Compound; Symmetry; Theory; Calculated smallest direct gap [eV]; Calculated E_gap with SO coupling [eV]; Calculated minimum direct band gap with spin-orbit coupling [eV]
Ag₂Bi₂PdO₆; C2/m; DFT-HSE06; 1.65; 1.32; 1.58